At the PET-OMAD-S (machine-learned potential) level, rhombohedral Ga6AlAsSb6 (R3m) (under an applied pressure of 1 GPa) shows a volume of 27.2 Å³ per atom.
At the r2SCAN meta-GGA level, cubic TaNi7 (Fm-3m) (-1.5% [110] uniaxial strain) (remark: doubtful) shows a volume of 11.3 Å³ per atom.